amorphous In-Zn-O with In:Zn = 1:3, random atom, defect-free
functional: LAK ΔSCF on r2SCAN geometries
remark: not checked against measurements; a learned potential made the glass
core-level O 1s binding-energy shift (relative to its element's mean in the defect-free film, mean over the 22 sites where it's bonded to 1 In and 3 Zn): 0.11 eV
core-level O 1s binding-energy shift (relative to its element's mean in the defect-free film, mean over the 9 sites where it's bonded to 4 Zn): 0.16 eV
core-level Zn 2p binding-energy shift (relative to its element's mean in the defect-free film, mean over 14 sites): -0.02 eV
core-level Zn 2p binding-energy shift (relative to its element's mean in the defect-free film, lowest of 14 sites): -0.45 eV
core-level Zn 2p binding-energy shift (relative to its element's mean in the defect-free film, highest of 14 sites): 0.62 eV
scatter (1σ) of the core-level Zn 2p binding-energy shift (over 14 sites): 0.27 eV

a-HfO$_2$/a-InGa$_3$Zn$_2$O$_8$ stack, O atom (bonded to 2 Ga at 1.84 to 1.93 Å and 1 Hf at 2.14 Å; 3.2 Å from the defect's centre; 0.6 Å into the amorphous InGa3Zn2O8 from the interface) at a Ga vacancy with added H (charge -2; 3.0 Å into the amorphous InGa3Zn2O8 from the interface) in a stack
functional: PBEsol ΔSCF on HSE06 geometries
remark: atoms' shifts narrowly missed their lab check; one small model of the interface; includes a wider rearrangement of the stack; an unsure alignment
core-level O 1s binding-energy shift (relative to the same atom without the defect): 0.35 eV
initial-state part of the O 1s shift (relative to the same atom without the defect): 0.17 eV
final-state (screening) part of the O 1s shift (relative to the same atom without the defect): 0.18 eV

amorphous In-Ga-O with In:Ga = 2:1, O atom (neighbours In at 2.06 Å (which has 6 O), In at 2.09 Å (5 O), In at 2.12 Å (6 O), In at 2.36 Å (6 O)), defect-free, quenched sample 4
functional: LAK ΔSCF on r2SCAN geometries
remark: not checked against measurements; a learned potential made the glass
core-level O 1s binding-energy shift (relative to its element's mean in the defect-free film): -0.12 eV

layer of (001)-oriented m-HfO$_2$ with an amorphous SiO$_2$ underlayer, O atom (bonded to 2 Si at 1.60 to 1.61 Å with an angle of 145°; 7.5 Å from the defect's centre; 4.9 Å into the amorphous SiO2 from the other interface) at interstitial H (charge +1; 1.3 Å into the amorphous SiO2 from the interface) in a stack
functional: HSE06 ΔSCF
remark: atoms' shifts narrowly missed their lab check; one small model of the interface; includes this model's interface dipole
core-level O 1s binding-energy shift (relative to the mean line inside the monoclinic HfO2 without the defect): 1.93 eV

amorphous phase of In-Ga-Zn-O with 1:1:2 cation stoichiometry, O atom (neighbours Ga at 1.81 Å (which has 4 O), Ga at 1.99 Å (4 O), In at 2.13 Å (4 O); 2.36 Å from the defect) at an O vacancy with one H 2.2 Å away (charge -1; as H on metal; the missing O was bonded to 2 Ga and 1 Zn; the metals nearest to the vacant site are Ga at 1.6 Å, Zn at 1.7 Å, Ga at 2.7 Å, Zn at 3.1 Å and Zn at 3.2 Å)
functional: r2SCAN ΔSCF
remark: not checked against measurements; a learned potential made the glass; metals trap two of the electrons, and in HSE06 such forms are almost never as stable as charge +1; includes a lasting rearrangement of the glass; without the cell's charged background, about 0.2 eV higher per unit of positive charge
core-level O 1s binding-energy shift (relative to its element's mean in the defect-free film): -0.04 eV

amorphous In-Ga-O with In:Ga = 1:2, O atom (neighbours Ga at 1.84 Å (which has 4 O), Ga at 1.90 Å (4 O), Ga at 1.93 Å (4 O); 3.87 Å from the defect) at an O vacancy (charge +2; the missing O was bonded to 2 In and 1 Ga; nearest metals Ga at 2.2 Å, In at 2.5 Å, Ga at 2.5 Å, In at 2.9 Å and In at 3.5 Å)
functional: HSE06 ΔSCF on r2SCAN geometries
remark: not checked against measurements; a learned potential made the glass; without the cell's charged background, about 0.2 eV higher per unit of positive charge
core-level O 1s binding-energy shift (relative to its element's mean in the defect-free film): 0.66 eV

a-Al$_2$O$_3$/a-InGaZnO$_4$ stack, O atom (bonded to 1 Ga at 1.83 Å, 1 Al at 1.86 Å and 1 Zn at 1.98 Å; 3.0 Å from the defect's centre; 0.8 Å into the amorphous InGaZnO4 from the interface) at a Ga vacancy with added 2 H (charge -1; 2.3 Å into the amorphous InGaZnO4 from the interface) in a stack
functional: HSE06 ΔSCF
remark: atoms' shifts narrowly missed their lab check; one small model of the interface; includes a wider rearrangement of the stack; an unsure alignment; the passivant doesn't stay bonded at the defect
core-level O 1s binding-energy shift (relative to the mean line inside the amorphous InGaZnO4 without the defect): -0.20 eV

amorphous In-Ga oxide (In:Ga = 1:5), O atom (neighbours Ga at 1.88 Å (which has 3 O), Ga at 1.91 Å (5 O), In at 2.03 Å (6 O); 3.67 Å from the defect) at an O vacancy holding one H (charge -1; as H on metal; the missing O was bonded to 3 Ga; nearest metals Ga at 1.4 Å, Ga at 1.9 Å, Ga at 2.0 Å, Ga at 3.2 Å and Ga at 3.5 Å)
functional: r2SCAN ΔSCF
remark: not checked against measurements; a learned potential made the glass; metals trap two of the electrons, and in HSE06 such forms are almost never as stable as charge +1; without the cell's charged background, about 0.2 eV higher per unit of positive charge
core-level O 1s binding-energy shift (relative to its element's mean in the defect-free film): -0.50 eV

amorphous In-Zn-O with In:Zn = 1:1, O atom (neighbours Zn at 1.91 Å (which has 4 O), Zn at 1.91 Å (4 O), In at 2.11 Å (5 O); 3.05 Å from the defect) at interstitial H (charge -1; as H on metal; nearest metals Zn at 1.6 Å, Zn at 1.7 Å, In at 3.3 Å, Zn at 3.5 Å and In at 3.6 Å)
functional: r2SCAN ΔSCF
remark: not checked against measurements; a learned potential made the glass; usually not the lowest form at this charge; without the cell's charged background, about 0.2 eV higher per unit of positive charge
core-level O 1s binding-energy shift (relative to its element's mean in the defect-free film): -0.31 eV

a-HfO$_2$/a-In$_3$GaZn$_2$O$_8$ stack, O atom (bonded to 1 H at 1.01 Å, 2 Hf at 2.27 to 2.33 Å and 1 In at 2.36 Å; bonded to the added H; 0.5 Å into the amorphous HfO2 from the interface) at an O vacancy with added 2 H (charge +4; at the interface) in a stack
functional: r2SCAN ΔSCF on HSE06 geometries
remark: atoms' shifts narrowly missed their lab check; one small model of the interface; includes a wider rearrangement of the stack; the passivant doesn't stay bonded at the defect
core-level O 1s binding-energy shift (relative to the same atom without the defect): 1.96 eV

amorphous SiO2 with 4.1 Si-CH3 per nm², O atom (in NO; bonded to N, and to Si of the surface) of reacted NO (turned into CH3NO (with CH3 from the slab, on Si)), coverage 0.69 per nm²
functional: PBEsol ΔSCF on r2SCAN+rVV10 geometries
remark: not checked against measurements; one small patch, and a learned potential made the glass; other products may be lower
core-level O 1s binding-energy shift (relative to O bonded to 2 H in gaseous H2O): -1.54 eV

m-HfO$_2$, $\mathrm{Ca_{Hf}}$–$\mathrm{N_{O}}$, charge +3, on the O site with 3 Hf at 2.04 to 2.14 Å, atom: O with 1 N at 1.40 Å, 2 Hf at 2.21 to 2.44 Å and 1 Ca at 2.43 Å, 1.4 Å from the defect
functional: HSE06 ΔSCF on r2SCAN geometries
remark: such values missed their lab check
core-level O 1s binding-energy shift (relative to the same site in the perfect crystal): 3.42 eV
core-level O 1s binding-energy shift (relative to the mean over O's sites in the perfect crystal): 3.16 eV

amorphous Ga-Zn-O with Ga:Zn = 1:1, O atom (neighbours Ga at 1.88 Å (which has 3 O), Ga at 1.92 Å (5 O), Zn at 1.99 Å (4 O); 1.79 Å from the defect) at an O vacancy with one H 4.0 Å away (charge -1; as H on metal; the missing O was bonded to 2 Ga and 2 Zn; the metals nearest to the vacant site are Ga at 1.3 Å, Zn at 1.8 Å, Zn at 2.1 Å, Zn at 3.2 Å and Zn at 3.4 Å)
functional: HSE06 ΔSCF on r2SCAN geometries
remark: not checked against measurements; a learned potential made the glass; metals trap two of the electrons; without the cell's charged background, about 0.2 eV higher per unit of positive charge
core-level O 1s binding-energy shift (relative to its element's mean in the defect-free film): -1.22 eV

a-Al$_2$O$_3$/a-InGa$_3$Zn$_2$O$_8$ stack, O atom (bonded to 3 Al at 1.83 to 2.06 Å and 1 Sn at 2.18 Å; bonded to the added Sn; 2.0 Å into the amorphous Al2O3 from the interface) at Sn on Ga's site with added H (charge +2; 0.6 Å into the amorphous InGa3Zn2O8 from the interface) in a stack
functional: r2SCAN ΔSCF on HSE06 geometries
remark: atoms' shifts narrowly missed their lab check; one small model of the interface; includes a wider rearrangement of the stack; an unsure alignment
core-level O 1s binding-energy shift (relative to the mean line inside the amorphous Al2O3 without the defect): 0.94 eV

hydroxyl-covered wurtzite-type ZnO(0001) bearing 5.6 bridge-bonded OH groups per square nanometer, O atom (in C2H7O3Sn; bonded to H and Sn) of the adsorbed product of the step O-Sn(OMe)3* + H2O → O-Sn(OH)(OMe)2* + MeOH (earlier: Sn(OMe)4 monomer binds at O-H and loses OMe as MeOH), coverage 0.92 per nm²
functional: HSE06 ΔSCF on r2SCAN+rVV10 geometries
remark: not checked against measurements; the slab has an unscreened polarization field; the product may have lower forms
core-level O 1s binding-energy shift (relative to O bonded to 2 H in gaseous H2O): -4.92 eV

amorphous Ga-Zn-O with Ga:Zn = 2:1, O atom (neighbours Ga at 1.97 Å (which has 4 O), Zn at 1.97 Å (4 O), Zn at 2.10 Å (4 O), Zn at 2.11 Å (4 O); 3.89 Å from the defect) at an O vacancy (charge 0; the missing O was bonded to 3 Ga; nearest metals Ga at 1.6 Å, Ga at 1.7 Å, Zn at 3.4 Å, Zn at 3.4 Å and Ga at 3.5 Å)
functional: r2SCAN ΔSCF
remark: not checked against measurements; a learned potential made the glass; includes a lasting rearrangement of the glass
core-level O 1s binding-energy shift (relative to its element's mean in the defect-free film): 0.34 eV

amorphous phase of In-Ga-Zn-O with 2:3:1 cation stoichiometry, O atom (neighbours Ga at 1.88 Å (which has 5 O), Zn at 1.97 Å (4 O), Zn at 2.01 Å (4 O), Ga at 2.06 Å (5 O)), defect-free, quenched sample 5
functional: HSE06 ΔSCF on r2SCAN geometries
remark: not checked against measurements; a learned potential made the glass
core-level O 1s binding-energy shift (relative to its element's mean in the defect-free film): 0.26 eV

amorphous HfO$_2$ on single-layer WSe$_2$, O atom (bonded to 2 Hf at 1.96 to 2.00 Å with an angle of 107°; 3.9 Å from the defect's centre; 0.8 Å into the amorphous HfO2 from the interface) at a Se vacancy with added 2 H (charge 0; 2.0 Å into the monolayer WSe2 from the interface) in a stack
functional: PBEsol ΔSCF on HSE06+D3(BJ) geometries
remark: atoms' shifts narrowly missed their lab check; one small model of the interface
core-level O 1s binding-energy shift (relative to the mean line inside the amorphous HfO2 without the defect): -0.59 eV
initial-state part of the O 1s shift (relative to the mean line inside the amorphous HfO2 without the defect): -0.40 eV
final-state (screening) part of the O 1s shift (relative to the mean line inside the amorphous HfO2 without the defect): -0.19 eV

orthorhombic Hf$_{0.5}$Zr$_{0.5}$O$_2$ sandwiched between W(001) electrodes with 6.0 additional O atoms/nm², O atom (bonded to 1 Zr at 2.12 Å, 2 W at 2.15 to 2.17 Å and 1 La at 2.53 Å; bonded to the added La; 1.5 Å outside the electrode's outer plane that the polarization points towards) at La on Zr's site (2.7 Å into the orthorhombic Hf0.5Zr0.5O2 from the electrode's outer plane that the polarization points towards) in a stack
functional: LAK ΔSCF on r2SCAN geometries
remark: atoms' shifts narrowly missed their lab check; one small model of the interface; the stack has a lower, rebuilt form; includes a wider rearrangement of the stack
core-level O 1s binding-energy shift (relative to the same atom without the defect): 0.44 eV

hydroxyl-covered hexagonal La$_2$O$_3$(0001) bearing 10.0 OH groups per square nanometer, surface O atom (bonded to H and 2 La, and to Zr of the adsorbate; level with the adsorbate-free surface's top heavy atom) beside the adsorbed product of the step O-H* + O-Zr(NEtMe)3* → (O)2Zr(NEtMe)2* + HNEtMe (earlier: Zr(NEtMe)4 binds at O-H and loses NEtMe as HNEtMe), coverage 0.83 per nm²
functional: r2SCAN ΔSCF on r2SCAN+rVV10 geometries
remark: its lab check passed, but had no case like this; one of several forms of this termination; the surface is metastable, as it has a lower form; the substrate's O line converged slowly; the product may have lower forms; a little less sure, as it converged slowly
core-level O 1s binding-energy shift (relative to the substrate's own line): 2.72 eV
final-state (screening) part of the O 1s shift (relative to the substrate's own line): 1.30 eV

amorphous In-Ga-O with In:Ga = 1:1, O atom (neighbours Ga at 2.00 Å (which has 6 O), Ga at 2.01 Å (5 O), In at 2.09 Å (4 O), In at 2.36 Å (6 O)), defect-free, quenched sample 6
functional: r2SCAN ΔSCF
remark: not checked against measurements; a learned potential made the glass
core-level O 1s binding-energy shift (relative to its element's mean in the defect-free film): -0.01 eV

monoclinic ZrO$_2$ (space group P2$_1$/c), $\mathrm{Ge_{Zr}}$–$\mathrm{Nb_{Zr}}$, charge +1, atom: O with 1 Ge at 1.93 Å, 1 Nb at 2.13 Å and 1 Zr at 2.20 Å, 1.9 Å from the defect
functional: PBEsol ΔSCF on r2SCAN geometries
remark: such values missed their lab check
core-level O 1s binding-energy shift (relative to the same site in the perfect crystal): 0.45 eV
core-level O 1s binding-energy shift (relative to the mean over O's sites in the perfect crystal): 0.23 eV

amorphous Ga-Zn-O with Ga:Zn = 5:1, O atom (of a hydroxyl; neighbours Ga at 1.88 Å (which has 5 O), Ga at 2.09 Å (5 O); H at 0.990 Å; 0.99 Å from the defect) at interstitial H (charge -1; as a hydroxyl; nearest metals Zn at 2.3 Å, Ga at 2.3 Å, Ga at 2.4 Å, Ga at 2.7 Å and Ga at 3.0 Å)
functional: r2SCAN ΔSCF
remark: a learned potential made the glass; metals trap two of the electrons; includes a lasting rearrangement of the glass; without the cell's charged background, about 0.2 eV higher per unit of positive charge
core-level O 1s binding-energy shift (relative to its element's mean in the defect-free film): 1.07 eV

amorphous In-Ga-Zn oxide (In:Ga:Zn = 1:4:1), O atom (neighbours Ga at 1.87 Å (which has 4 O), Zn at 1.93 Å (4 O), In at 2.23 Å (6 O); 1.43 Å from the defect) at an O vacancy (charge +2; the missing O was bonded to 2 Ga and 1 Zn; nearest metals Zn at 2.0 Å, Ga at 2.3 Å, Ga at 2.6 Å, In at 3.0 Å and Ga at 3.7 Å)
functional: LAK ΔSCF on r2SCAN geometries
remark: not checked against measurements; a learned potential made the glass; includes a lasting rearrangement of the glass; without the cell's charged background, about 0.2 eV higher per unit of positive charge
core-level O 1s binding-energy shift (relative to its element's mean in the defect-free film): -0.21 eV